Calculated properties

Crystal & Symmetry & System & Method & Remark & Result \\
\hline
Ti$_5$Sn & Cmmm & (100) slab, 6.0 Å film & r²SCAN & - & mean NN distance 2.769 Å; film thickness t from the outermost nuclear positions 4.284 Å; shortest interatomic contact 2.735 Å \\
LiCaCl$_3$ & R3c & neutral lithium-on-calcium antisite defect ($\mathrm{Li_{Ca}}$), 40-atom cell, from the pure elements & LDA & doubtful: it includes the strain energy of another functional's geometry & energy of formation 5.21 eV \\
tribarium tungstate & R$\bar{3}$ & - & PET-MAD-S 1.6+D3(BJ) (machine-learned potential) & - & bulk elastic modulus 94 GPa \\
Sn$_3$Ge$_2$S$_2$Se$_8$ & P$\bar{3}$m1 & sulfur-site chlorine ($\mathrm{Cl_{S}}$), 1 in 6 & rVV10 & - & mean density of states in a window of roughly ±0.4 eV centred on E$_F$ 0.389 states/eV per atom \\
Ca$_2$AsI & R$\bar{3}$m & (11$\bar{2}$0) slab, 4.3 Å film & r2SCAN+rVV10 & - & ionization potential 4.11 eV \\
TaRuP & Pnma & neutral tantalum monovacancy ($\mathrm{V_{Ta}}$), 24-atom cell, from the pure elements & r²SCAN & - & energy of formation 2.30 eV \\
zinc-blende beryllium selenide & - & beryllium-site carbon ($\mathrm{C_{Be}}$), 1 in 27 & r²SCAN & - & ΔE$_{sub}$ 6.71 eV \\
Sn$_6$Te$_3$Se$_2$ & C2/m & - & MS0 & - & mean density of states in a window of roughly ±0.4 eV centred on E$_F$ 0.366 states/eV per atom \\